First-principles data

We ran r2SCAN, from the Fermi surface on hexagonal AsSe3Ti3 [P63/m, no. 176] and found that its mean plasma frequency is 1.40 eV.
We ran PBEsol, from the Fermi surface on La3Si3F2 [Cmcm] and found that its mean plasma frequency is 2.27 eV.
When rhombohedral HgPbPd3Se2 [R-3m, no. 166] is calculated with r2SCAN, from the Fermi surface, the mean plasma frequency is 3.04 eV.
When rhombohedral HoMo6S2Se6 [R-3, no. 148] is calculated with r2SCAN+rVV10, from the Fermi surface, the mean plasma frequency is 1.37 eV.
When tetragonal CsGe3Pt4 [P4/mmm, no. 123] is calculated with r2SCAN+rVV10, from the Fermi surface, the mean plasma frequency is 3.60 eV.
We ran r2SCAN, from the Fermi surface on trigonal Na6SbSn [P3m1, no. 156] and found that its mean plasma frequency is 2.00 eV.
When LaCu5PO [P4/nmm] is calculated with r2SCAN+rVV10, from the Fermi surface, the mean plasma frequency is 3.71 eV.
We ran r2SCAN, from the Fermi surface on BaCu2Sb2 [P4/nmm] and found that its mean plasma frequency is 4.51 eV.
When Nb6Cu4Ga3 [C2/m] is calculated with r2SCAN, from the Fermi surface, the mean plasma frequency is 2.72 eV.
We ran r2SCAN, from the Fermi surface on tetragonal In3Rh [P42/mnm, no. 136] and found that its mean plasma frequency is 2.61 eV.
We ran r2SCAN, from the Fermi surface on orthorhombic B2CaIr2 [Fddd, no. 70] and found that its mean plasma frequency is 2.44 eV.
We ran r2SCAN, from the Fermi surface on Hf2InC MAX phase [P63/mmc] and found that its mean plasma frequency is 4.21 eV.
When orthorhombic Cu4KS3 [Cmcm, no. 63] is calculated with PBE, from the Fermi surface, the mean plasma frequency is 1.98 eV.
We ran r2SCAN, from the Fermi surface on hexagonal AsMnRh [P-62m, no. 189] and found that its mean plasma frequency is 2.43 eV.
When Hf2In3CCl2 [P-3m1] is calculated with r2SCAN+rVV10, from the Fermi surface, the mean plasma frequency is 4.96 eV.
When tetragonal Be2MgNi3 [P4/mmm, no. 123] is calculated with r2SCAN, from the Fermi surface, the mean plasma frequency is 6.15 eV.